When NaLiMn2S4 in Pmm2, No. 25 (+1% biaxial strain parallel to (001)) is calculated with vdW-DF2 (remark: not the ground state), the density of electronic states g(E) within roughly 0.2 eV on either side of the Fermi level is 0.410 states/eV per atom, the spin polarization near the Fermi level is 84.34 % and the largest on-site spin moment is 3.861 Bohr magnetons.